First-principles data

formula  case  theory  remark  work function of the bare surface [eV]
bare Al(111)  ordered monolayer of the thiol C6H6S (R-SH → RS* + ½ H2, R = phenyl), 4.84 molecules per nm², 2 per cell  rev-vdW-DF2  not checked against measurements  4.24